Simulation summary

Si on Ga's site with added H near the interface of Al2O3 on cation-terminated In0.5Ga0.5As(001), depth 3.7 Å in In$_{0.5}$Ga$_{0.5}$As from interface 1, upper cation-terminated In$_{0.5}$Ga$_{0.5}$As(001)/Al$_2$O$_3$ interface by HISS (remark: one site in one model; a metastable level in HSE06; the same calculation in HSE06 missed its lab check) => transition level above valence band of In0.5Ga0.5As (+1/0) 0.13 eV